According to DFT-PBEsol, CaO4W (space group No. 88) has a formation energy from the elements of -2.70 eV/atom. Experimentally, it has a formation enthalpy of -387 kcal/mol, or -2.8 eV/atom (298 K).
According to DFT (LDA), H3INa4 (space group No. 221) has a formation energy from the elements of -0.46 eV/atom.
According to DFT-PBE, B2AsBi (space group P-4m2) has a formation energy from the elements of 0.51 eV/atom.
At the DFT-PBEsol level, Heusler AlHfPd2 shows a formation energy from the elements of -0.84 eV/atom.
At the SCAN level, CSi5 (space group No. 119) shows a formation energy from the elements of 0.23 eV/atom.
At the RPBE level, ordered Sc0.25In0.25Al0.5N (space group No. 160) shows a formation energy from the elements of -0.71 eV/atom.
At the DFT-PBEsol level, Cu2O3Si (space group No. 36) shows a formation energy from the elements of -1.51 eV/atom.
At the r2SCAN+SOC level, NbRuAl2 (space group I-4m2) shows a formation energy from the elements of -0.41 eV/atom.